DFT results

[r²SCAN] a-InGaZnO4, In atom (bonded to 5 O; 3.64 Å from the defect) at interstitial H (charge +1; as a hydroxyl; nearest metals Zn at 2.3 Å, In at 2.5 Å, In at 2.6 Å, Ga at 2.8 Å and Zn at 3.0 Å) (remark: not checked against measurements; a learned potential made the glass; without the cell's charged background, about 0.2 eV higher per unit of positive charge; with the core hole its sign may differ): initial-state ΔBE(In 1s) vs. the In mean in the defect-free film = 0.11 eV, initial-state indium 1s core-electron binding energy minus that of the same atom without the defect = -0.01 eV